{"formula": "A15 V3Au(210)", "sg": "Pm-3n, #223", "xc": "DFT-r2SCAN", "work function [eV]": 4.2}
{"formula": "NaIrO3", "sg": "Cmcm", "case": "(010) surface", "xc": "DFT-r2SCAN", "work function [eV]": 2.3}
{"formula": "lanthanum indium germanide La3In4Ge", "sg": "I4/mcm, #140", "case": "(310) slab", "xc": "r²SCAN+rVV10", "work function [eV]": 3.5}
{"formula": "Ca-Pd-Ga compound Ca3Pd2Ga2", "sg": "Pbcm, #57", "case": "(110) slab", "xc": "DFT-PBEsol", "work function [eV]": 3.2}